DFT results

At the DFT (PBEsol) level, substitutional Ag on the Al site at the Σ3 (112)[1-10] symmetric tilt grain boundary of CsCl-type NiAl (solute concentration at the boundary of 1 atom/0.80 nm²) (remark: not checked against measurements) shows a min E_seg vs. substitutional solute in bulk NiAl (E_seg < 0: segregation favored) of -0.38 eV.